Calculated properties

zinc-blende phase of Al0.75Sc0.25N in which magnesium substitutes for 2.08% of the cations and oxygen for 2.08% of the anions, unstressed, disorder represented by a single Al35Sc12MgN47O quasirandom cell by GGA-PBEsol (remark: not checked against measurements) -> total energy difference with respect to the wurtzite phase 96.1 meV per formula unit
cubic zinc-blende GaN with 12.5% of the cations substituted by Mg and 12.5% by Hf, unstressed, disorder represented by a single Ga36Mg6Hf6N48 quasirandom cell by r²SCAN (remark: not checked against measurements) -> total energy difference with respect to the wurtzite phase 16.0 meV per formula unit
B3-type AlN with Y at 16.7% cation-site occupancy, unstressed, disorder represented by a single Al40Y8N48 quasirandom cell by LDA (remark: not checked against measurements) -> total energy difference with respect to the wurtzite phase -7.5 meV per formula unit
nonpolar layered hexagonal Al0.67Sc0.33N in which the layers are held flat, calcium substitutes for 12.5% of the cations and 4.17% of the nitrogen sites are left empty to compensate, unstressed, disorder represented by a single Al26Sc16Ca6N46 quasirandom cell by r2SCAN+rVV10 (remark: not checked against measurements) -> total energy difference with respect to the wurtzite phase 44.9 meV per formula unit